Computed values

Ga-site vacancy close to the Al<sub>2</sub>SiO<sub>5</sub>/GaN(0001) interface, 4.1 Å into GaN from interface 2, N-polarity (000-1) face of GaN touching Al<sub>2</sub>SiO<sub>5</sub>, 4 bonds to N by HISS (remark: one site in one model; shallow levels aren't counted; a nearby site is lower; a lower state of another sort isn't counted; the defect moves or rebonds away from this site; includes a wider rearrangement of the stack) => most stable defect charge state with the Fermi energy at the valence-band maximum of GaN 4 e, charge state with the lowest formation energy for E<sub>F</sub> at the CBM of GaN -3 e
dangling bond on a Si atom bonded to three N, with O added, near the interface of Si<sub>3</sub>N<sub>4</sub> on the polar orientations of GaN, Si<sub>3</sub>N<sub>4</sub>/GaN interface #2 (N-polar, (000-1)), 1.0 Å on the amorphous Si<sub>3</sub>N<sub>4</sub> side by HSE06 (remark: one site in one model; shallow levels aren't counted; a lower structure may be missing; the passivant also bonds to other atoms; its rebonding leaves an atom further out short of a bond) => most stable defect charge state with the Fermi energy at the valence-band maximum of GaN 1 e, charge state with the lowest formation energy for E<sub>F</sub> at the CBM of GaN -1 e
V_N–F complex near the pseudomorphic Al<sub>0.25</sub>Ga<sub>0.75</sub>N/GaN(0001) interface, 1.0 Å into the Al0.25Ga0.75N from interface 1, the Ga face, (0001), of GaN against Al0.25Ga0.75N by HISS (remark: one site in one model; shallow levels aren't counted) => most stable defect charge state with the Fermi energy at the valence-band maximum of GaN 2 e, charge state with the lowest formation energy for E<sub>F</sub> at the CBM of GaN 0.00 e
O vacancy plus H close to the interface between HfO<sub>2</sub> and the (0001) face of GaN, HfO<sub>2</sub>/GaN interface #1 (Ga-polar, (0001)), 0.8 Å on the amorphous HfO<sub>2</sub> side by HISS (remark: one site in one model; shallow levels aren't counted; the passivant doesn't stay bonded at the defect; includes a wider rearrangement of the stack) => most stable defect charge state with the Fermi energy at the valence-band maximum of GaN 3 e, charge state with the lowest formation energy for E<sub>F</sub> at the CBM of GaN 1 e
nitrogen vacancy near the SiO<sub>2</sub>/GaN(1-100) interface, GaN side of interface 1, depth 6.2 Å, 4 Ga first neighbours by HSE06 (remark: one site in one model; shallow levels aren't counted) => most stable defect charge state with the Fermi energy at the valence-band maximum of GaN 3 e, charge state with the lowest formation energy for E<sub>F</sub> at the CBM of GaN -1 e